DFT results

| Crystal | System | Functional | Remark | Migration barrier of the pair of substitutional Ag and a vacancy on Cu sites (along [-101]) [eV] | Migration barrier of the pair of substitutional Ag and a vacancy on Cu sites (along [1-21]) [eV] | Migration barrier of the Ag interstitial or interstitialcy (along [-101]) [eV] | Migration barrier of the Ag interstitial or interstitialcy (along [1-21]) [eV] |
|---|---|---|---|---|---|---|---|
| Ag diffusion along the coincidence interface of Cu(111) with N-terminated wurtzite AlN(000-1) | coincidence-site match of 13:9 surface cells, θ = 13.9°, AlN strain -2.2%, -2.2% | r²SCAN | this method missed its lab check; an idealized interface; the cell's two interfaces act on each other across the thin layer | 1.34 | 1.34 | 0.86 | 0.86 |